Calculated properties

compound & space group & theory & result \\
\hline
intermetallic NbPd3In2 & P4/mmm, No. 123 & DFT (r2SCAN) & bulk modulus 154 GPa \\
intermetallic LiLuPtPb & F-43m, No. 216 & DFT (r2SCAN) & nearest neighbours (Li–Lu) 2.91 Å; nearest neighbours (Li–Pb) 2.91 Å; nearest neighbours (Lu–Pt) 2.91 Å \\
titanium aluminum carbide Ti2AlC & R3m, No. 160 & DFT (r2SCAN) & absorption of a small sphere in water (400 to 700 nm) 13 μm²/μm³; absorption of a small sphere in water (700 to 1350 nm) 6.7 μm²/μm³ \\
intermetallic HfCoIrGa & F-43m, No. 216 & DFT (r2SCAN) & volume 14.8 Å³/atom \\
europium tantalum oxide Eu3TaO6 & R-3, No. 148 & hybrid DFT (HSE06) & computed gap of one spin 5.89 eV \\
iron tin boride Fe8Sn2B3 & Pmmn, No. 59 & DFT (r2SCAN) & field gradient Vzz (Sn) 11.9 ×10²¹ V/m²; field gradient's asymmetry (Sn) 0.85 \\
intermetallic TaNbW4Mo2 & P-4m2, No. 115 & DFT (r2SCAN) & states at Fermi level with spin-orbit coupling 0.43 per eV per atom \\
intermetallic Mo2Ga3Al4 & C2/m, No. 12 & DFT (r2SCAN) & permittivity at 633 nm (ε1) 16; permittivity at 633 nm (ε2) 18 \\